harmonic transition-state theory on rev-vdW-DF2 run on reaction Al(CH3CH(CH2)CH3)3* → Al(CH3CH(CH2)CH3)2* + CH3CH(CH2)CH3* on Al-terminated θ-CuAl2(001) precovered with 5.5 I per nm², lateral cell area: 1.83 nm² (remark: this method missed its lab check on clean surfaces' barriers; the surface itself rearranges; the layer rearranges into a higher form than its reference, and a lower one may exist; the search may have missed a lower arrangement of the layer; only an estimate, as no saddle converged; may be too fast, as any rise to the separated fragments isn't counted) finished: log10 of the reaction probability per collision from the gas (300 °C, if the layer doesn't block it) = -8.1
harmonic transition-state theory on optB88-vdW//rev-vdW-DF2 run on (CH₃)₃CNH₂* → CH₃C(CH₂)(CH₃)NH₂* + H* step on the (111) facet of Rh precovered with 1.3 hfac per nm², 1.57 nm² cell, hfac: hexafluoroacetylacetonate (remark: the same calculation in rev-vdW-DF2 missed its lab check on clean surfaces' barriers; any barrier to entering the layer is left out; may be too fast, as any rise to the separated fragments isn't counted) finished: log10 of the reaction probability per collision from the gas (300 °C, if the layer doesn't block it) = 0.0
harmonic transition-state theory on optB88-vdW//rev-vdW-DF2 run on reaction MoCp(CO)2(NO)* → MoCp(CO)2* + NO* on Mo(321) precovered with 10.8 H per nm², lateral cell area: 1.67 nm² (remark: the same calculation in rev-vdW-DF2 missed its lab check on clean surfaces' barriers; a lower path, on which other bonds change too, may exist; may be too fast, as any rise to the separated fragments isn't counted) finished: log10 of the reaction probability per collision from the gas (300 °C, if the layer doesn't block it) = 0.0
harmonic transition-state theory on rev-vdW-DF2 run on reaction TiCpCl3* → TiCpCl2* + Cl* on Si-terminated C54-TiSi2(111) precovered with 5.1 I per nm², lateral cell area: 1.36 nm² (remark: this method missed its lab check on clean surfaces' barriers; any barrier to entering the layer is left out; may be too fast, as any rise to the separated fragments isn't counted) finished: log10 of the reaction probability per collision from the gas (300 °C, if the layer doesn't block it) = -5.8
harmonic transition-state theory on optB88-vdW//rev-vdW-DF2 run on TaCl₅* → TaCl₄* + Cl* on Ta-precovered, Si-terminated TaSi₂(101̄2) (17.7 Ta/nm²), lateral cell area: 1.53 nm² (remark: the same calculation in rev-vdW-DF2 missed its lab check on clean surfaces' barriers; the layer has a lower arrangement that the search missed; the surface itself rearranges; may be too fast, as any rise to the separated fragments isn't counted) finished: log10 of the reaction probability per collision from the gas (300 °C) = 0.0
harmonic transition-state theory on RPBE//rev-vdW-DF2 run on the reaction Ru(EtCp)2* → Ru(EtCp)* + (EtCp)* on Al-terminated RuAl(100) precovered with 1.9 CH3CH(CH2)CH3 per nm², 1.61 nm² cell (remark: the path may rise further; only an estimate, as no saddle converged; may be too fast, as any rise to the separated fragments isn't counted) finished: log10 of the reaction probability per collision from the gas (300 °C, if the layer doesn't block it) = -40.0
harmonic transition-state theory on rev-vdW-DF2 run on reaction AlH3(N(CH3)3)* → AlH2(N(CH3)3)* + H* on Al/Ir-terminated IrAl(110) precovered with 2.9 PF3 per nm², lateral cell area: 1.02 nm² (remark: this method missed its lab check on clean surfaces' barriers; may be too fast, as any rise to the separated fragments isn't counted) finished: log10 of the reaction probability per collision from the gas (300 °C, if the layer doesn't block it) = 0.0
harmonic transition-state theory on r2SCAN+rVV10//rev-vdW-DF2 run on decomposition of NH₃* to NH₂* + H* over Al/Co-terminated CoAl(110) in the presence of coadsorbed AlCl (6.6 nm⁻²), lateral cell area: 0.91 nm² (remark: the same calculation in rev-vdW-DF2 missed its lab check on clean surfaces' barriers; any barrier to entering the layer is left out; the slab's lower magnetic state isn't used) finished: log10 of the reaction probability per collision from the gas (300 °C, if the layer doesn't block it) = -3.3
harmonic transition-state theory on RPBE//rev-vdW-DF2 run on reaction Ni(acac)2* → Ni(acac)* + acac* on Al/Ni-terminated NiAl(110) precovered with 7.3 CH3 per nm², 1.64 nm² cell, acac: acetylacetonate (remark: the layer rearranges into a higher form than its reference, and a lower one may exist; getting through the layer probably has a higher barrier; DFT didn't follow the whole path; may be too fast, as any rise to the separated fragments isn't counted) finished: log10 of the reaction probability per collision from the gas (300 °C, if the layer doesn't block it) = -28.2
harmonic transition-state theory on rev-vdW-DF2 run on reaction AlH3(N(CH3)3)* → AlH2(N(CH3)3)* + H* on Al-terminated Al3Ta(110) precovered with 7.2 Br per nm², lateral cell area: 1.4 nm² (remark: this method missed its lab check on clean surfaces' barriers; the layer has a lower arrangement that the search missed; the surface itself rearranges; may include a further rebuilding of the surface; may be too fast, as any rise to the separated fragments isn't counted) finished: log10 of the reaction probability per collision from the gas (300 °C, if the layer doesn't block it) = -3.1
harmonic transition-state theory on rev-vdW-DF2 run on dissociation of adsorbed RuOF₄ into adsorbed RuF₄ and O on Si-precovered Ru(0001) (11.8 Si atoms per nm²), lateral cell area: 1.02 nm² (remark: this method missed its lab check on clean surfaces' barriers; the layer has a lower arrangement that the search missed; the surface itself rearranges; no saddle was found on the path; may be too fast, as any rise to the separated fragments isn't counted; further bonds break past the saddle) finished: log10 of the reaction probability per collision from the gas (300 °C) = 0.0
harmonic transition-state theory on optB88-vdW//rev-vdW-DF2 run on dissociation of adsorbed Si₃H₈ into adsorbed SiH₃SiHSiH₃ and H on F-covered, Si-terminated tetragonal MoSi₂(112) (14.5 F nm⁻²), lateral cell area: 1.24 nm² (remark: the same calculation in rev-vdW-DF2 missed its lab check on clean surfaces' barriers; the layer has a lower arrangement that the search missed; the surface itself rearranges; counts from the reactant's rearranged layer; may include a further rebuilding of the surface) finished: log10 of the reaction probability per collision from the gas (300 °C, if the layer doesn't block it) = -9.7
harmonic transition-state theory on RPBE//rev-vdW-DF2 run on reaction SiH3N(CH3)2* → N(CH3)2* + SiH3* on Si-terminated tetragonal WSi2(112) precovered with 4.0 N(CH3)2 per nm², lateral cell area: 1.24 nm² (remark: only an estimate, as no saddle converged; may be too fast, as any rise to the separated fragments isn't counted) finished: log10 of the reaction probability per collision from the gas (300 °C, if the layer doesn't block it) = -37.6
harmonic transition-state theory on rev-vdW-DF2 run on reaction Co(Me-amd)2* → Co(CH3NC(CH3)NCH2)(Me-amd)* + H* on Co/Si-terminated CoSi(100) precovered with 3.8 I per nm², 1.56 nm² cell, Me-amd: N,N'-dimethylacetamidinate (remark: this method missed its lab check on clean surfaces' barriers; the barrier may be far too high, as the path may not begin at the reactant's lowest pose; the search may have missed a lower arrangement of the layer; any barrier to entering the layer is left out; may be too fast, as any rise to the separated fragments isn't counted) finished: log10 of the reaction probability per collision from the gas (300 °C, if the layer doesn't block it) = 0.0
harmonic transition-state theory on optB88-vdW//rev-vdW-DF2 run on CH₃CH₂OH(ads) → CH₃CH₂O(ads) + H(ads) on MeCp-covered Ir(111) (1.9 MeCp/nm²), lateral cell area: 1.61 nm² (remark: the same calculation in rev-vdW-DF2 missed its lab check on clean surfaces' barriers; any barrier to entering the layer is left out) finished: log10 of the reaction probability per collision from the gas (300 °C, if the layer doesn't block it) = -2.3
harmonic transition-state theory on RPBE//rev-vdW-DF2 run on reaction Ni(CH2CHCH2)(Cp)* → Ni(CH2CHCH2)* + (Cp)* on Si-terminated NiSi2(111) precovered with 5.2 I per nm², lateral cell area: 1.15 nm² (remark: any barrier to entering the layer is left out; DFT didn't follow the whole path; may be too fast, as any rise to the separated fragments isn't counted) finished: log10 of the reaction probability per collision from the gas (300 °C, if the layer doesn't block it) = -24.1
harmonic transition-state theory on RPBE//rev-vdW-DF2 run on reaction Pt(CH3)3(Cp)* → Pt(CH2)(CH3)2(Cp)* + H* on Si-terminated PtSi(011) (axes b < a < c) precovered with 3.8 N(CH3)2 per nm², lateral cell area: 1.58 nm² (remark: may be too fast, as any rise to the separated fragments isn't counted) finished: log10 of the reaction probability per collision from the gas (300 °C, if the layer doesn't block it) = -27.1
harmonic transition-state theory on optB88-vdW//rev-vdW-DF2 run on SiCl₄* → SiCl₃* + Cl* on the Ni-terminated (100) surface of δ-Ni₂Si (b < a < c setting) with 3.8 SiCl/nm² preadsorbed, lateral cell area: 1.05 nm² (remark: the same calculation in rev-vdW-DF2 missed its lab check on clean surfaces' barriers; any barrier to entering the layer is left out; the saddle is mainly another motion than the bond's breaking) finished: log10 of the reaction probability per collision from the gas (300 °C, if the layer doesn't block it) = -0.2
harmonic transition-state theory on optB88-vdW//rev-vdW-DF2 run on the reaction Al(C2H5)3* → Al(C2H5)2* + C2H5* on Al-terminated γ-TiAl(110) precovered with 17.5 F per nm², 1.37 nm² cell (remark: the same calculation in rev-vdW-DF2 missed its lab check on clean surfaces' barriers; the layer has a lower arrangement that the search missed; the barrier may be too high, as the path starts above the reactants' lowest state; the surface itself rearranges; the search may have missed a lower arrangement of the layer; may include a further rebuilding of the surface; any barrier to entering the layer is left out; may be too fast, as any rise to the separated fragments isn't counted) finished: log10 of the reaction probability per collision from the gas (300 °C, if the layer doesn't block it) = -2.1
harmonic transition-state theory on r2SCAN+rVV10//rev-vdW-DF2 run on SiHCl₃* dissociating into SiCl₃* and H* on Ru/Si-terminated RuSi (CsCl type) (110) precovered with 16.5 Ru per square nanometre, lateral cell area: 0.97 nm² (remark: the same calculation in rev-vdW-DF2 missed its lab check on clean surfaces' barriers; the program warned about an electronic state; the saddle is mainly another motion than the bond's breaking; may be too fast, as any rise to the separated fragments isn't counted) finished: log10 of the reaction probability per collision from the gas (300 °C) = 0.0
harmonic transition-state theory on RPBE//rev-vdW-DF2 run on reaction Sc(N(CH3)2)3* → Sc(CH3NCH2)(N(CH3)2)2* + H* on Al/Sc-terminated Al3Sc(111) precovered with 5.4 C2H5 per nm², lateral cell area: 2.03 nm² (remark: the barrier may be too high, as the path starts above the reactants' lowest state; may be too fast, as any rise to the separated fragments isn't counted) finished: log10 of the reaction probability per collision from the gas (300 °C, if the layer doesn't block it) = -24.3
harmonic transition-state theory on r2SCAN+rVV10//rev-vdW-DF2 run on the reaction Nb(CH3)3Cl2* → Nb(CH3)3Cl* + Cl* on Si-terminated NbSi2(10-12) precovered with 7.8 Cl per nm², 1.53 nm² cell (remark: the same calculation in rev-vdW-DF2 missed its lab check on clean surfaces' barriers; the layer has a lower arrangement that the search missed; the surface itself rearranges; the layer rearranges into a higher form than its reference, and a lower one may exist; may be too fast, as any rise to the separated fragments isn't counted) finished: log10 of the reaction probability per collision from the gas (300 °C, if the layer doesn't block it) = -37.0
harmonic transition-state theory on optB88-vdW//rev-vdW-DF2 run on reaction SiH2Cl2* → SiHCl2* + H* on Si-terminated CoSi2(111) precovered with 2.7 Me-amd per nm², 1.49 nm² cell, Me-amd: N,N'-dimethylacetamidinate (remark: the same calculation in rev-vdW-DF2 missed its lab check on clean surfaces' barriers; the layer has a lower arrangement that the search missed; any barrier to entering the layer is left out) finished: log10 of the reaction probability per collision from the gas (300 °C, if the layer doesn't block it) = 0.0
harmonic transition-state theory on r2SCAN+rVV10//rev-vdW-DF2 run on elementary step Al(CH₃)₂Cl* → Al(CH₃)₂* + Cl* on RhAl(110) (Al/Rh termination, F precoverage 11.9 nm⁻²), lateral cell area: 1.01 nm² (remark: the same calculation in rev-vdW-DF2 missed its lab check on clean surfaces' barriers; the layer has a lower arrangement that the search missed; the surface itself rearranges; may include a further rebuilding of the surface; any barrier to entering the layer is left out; may be too fast, as any rise to the separated fragments isn't counted) finished: log10 of the reaction probability per collision from the gas (300 °C, if the layer doesn't block it) = 0.0